PBEsol (partly with r²SCAN force constants) + T-matrix and Boltzmann transport run on alpha-alumina (space group R-3c), Pd substituting for Al (PdAl), +1 charge state, 1 × 10²⁰ defects per cm³, excluding phonon scattering by free carriers (remark: the same calculation in r2SCAN missed its lab check on dopants that give free carriers; the defect's scattering is probably a little low) finished: average rate of phonon scattering by defects at 2 THz = 1.0 ns⁻¹, average rate of phonon scattering by defects at 3 THz = 6.5 ns⁻¹, average rate of phonon scattering by defects at 4 THz = 29 ns⁻¹, average rate of phonon scattering by defects at 6 THz = 160 ns⁻¹, average rate of phonon scattering by defects at 8 THz = 100 ns⁻¹, average rate of phonon scattering by defects at 12 THz = 99 ns⁻¹
rev-vdW-DF2//r²SCAN+rVV10 run on bare Ru(0001) surface, reaction aniline → NHPh* + H* (dissociative adsorption), 1.01 nm² slab cell (remark: not checked against measurements) finished: E_ads before reaction (negative = bound) = -3.03 eV, product energy referenced to the separated reactants = -2.72 eV, ΔE_rxn from the separated reactants to the product, at the most favourable site found = -3.02 eV
r²SCAN on HSE06 geometries run on diamond-cubic Ge (space group Fd-3m), vacancy of Ge next to a vacancy of Ge, at the measured lattice, charge -1, spin 1/2, about Cs symmetry, nucleus: Ge with 4 Ge at 2.45 to 2.54 Å, 3.97 Å from the atom with the most spin, mean of 2 alike (remark: this charge is never the stable one; may be spin-contaminated; the isotropic part lacks core polarization) finished: isotropic component of the germanium-73 hyperfine tensor = -12.0 MHz, ⁷³Ge axial hyperfine parameter b (defined by A∥ = a + 2b) = -1.58 MHz
ωB97M-V//r²SCAN+rVV10 run on thiophene adsorbed on β-Si3N4(0001) with 6.0 NH2 and 6.0 NH per nm², molecular adsorbate, areal density 0.67 nm⁻² (remark: not checked against measurements) finished: adsorption energy E_ads (negative = exothermic) = -0.44 eV